We ran transition-state theory on optB88-vdW//r2SCAN+rVV10 (no better than guessing on published processes) on the initial uptake of tetrakis(dimethylamido)hafnium after the inhibitor 3-hexyne (100 Pa; a full layer wherever it stays) on bare TiN(100) vs. a-HfO2, σ(OH) = 6.7 nm⁻² (precursor at 10 Pa) (remark: r2SCAN+rVV10 missed its lab check on sticking probabilities; first steps on ideal surfaces, not a film's selectivity; one patch of a glass that a learned potential made; this approach missed its lab check on selectivity; uptake on TiN(100) is rough) and found that its orders of magnitude in uptake-rate ratio, TiN(100) over HfO2, at 150 °C is -20.4, its orders of magnitude in uptake-rate ratio, TiN(100) over HfO2, at 250 °C is -18.8 and its orders of magnitude in uptake-rate ratio, TiN(100) over HfO2, at 350 °C is -17.6.